Calculated properties

Crystal & Space group & System & Functional & Calculated minimum vertical band gap [eV] & measured \\
\hline
YCuTe$_{2}$ & No. 156 & - & WC & 1.190 & - \\
PbTe & No. 194 & - & PW91 & 1.095 & PbTe (rocksalt, Fm-3m): smallest direct gap 0.32 eV (300 K) \\
Bi2Te3 & - & sheet & DFT-r2SCAN & 1.481 & - \\
BaPbZr$_{2}$O$_{6}$ & No. 107 & +0.5% strain applied along the [100] axis & AM05 & 3.223 & - \\
BN & - & sheet & HSE06@PBE & 6.135 & - \\
ThPtSn & No. 216 & - & DFT-HSE06 & 1.265 & - \\
Zn$_{4}$GeSi$_{3}$N$_{8}$ & No. 81 & - & HSE06@PBE & 4.649 & - \\
HgZn$_{3}$Te$_{4}$ & No. 38 & -2% strain applied along the [010] axis & HSE06@PBE & 1.473 & - \\